{"compound": "3R-ZrCl2", "method": "r²SCAN and r²SCAN+rVV10", "high-frequency dielectric constant": 8.85, "ionic dielectric constant": 0.41, "refractive index (RI)": 2.98, "refractive index anisotropy (Δn)": 1.450, "reflectivity below the band gap": 0.247, "electronic part of the polarisability (α_el) [Å³ per formula unit]": 11.1}